Simulation summary

r²SCAN gives the (0001) surface of Ga4Al2O9 in P-3c1 a specific surface energy of 1.20 J m-2.

RPBE predicts that a (10-11)-oriented gamma2-Al<sub>8</sub>Cr<sub>5</sub> surface has an E<sub>ads</sub>(H) from RPBE of -0.62 eV, an E<sub>ads</sub>(N) from RPBE of -1.28 eV and a ΔE_H* − ΔE_N* (RPBE) of 0.652 eV.

r²SCAN predicts that Y<sub>6</sub>SbO<sub>12</sub> in R-3 has a largest atom-resolved magnetic moment of 0.16 Bohr magnetons, a magnetisation μ<sub>0M</sub> of 0.05 T, a magnitude of the spin polarization at the Fermi level of 100 % and an energy gain of the FM state over the most stable alternative spin configuration of 14 meV per magnetic atom.

the study of doping limits (r²SCAN+rVV10, against HSE06's band edges) gives chalcopyrite GaCuTe<sub>2</sub> an n-type doping limit below the conduction band minimum of 0.764 eV and an E<sub>pin</sub>(p-type) − E<sub>VBM</sub> of -0.41 eV.